According to HSE06, TiTe2 (space group Fd-3m) (remark: without LO-TO splitting) has an ω$_{max}$(Γ) of 266 cm⁻¹.
At the r²SCAN level, Zn$_2$PN$_3$ (space group No. 36) (+2% biaxial strain parallel to (010)) shows a largest N–ligand distance in the first coordination shell of 1.747 Å and a strain perpendicular to the (010) plane of -1.409 %.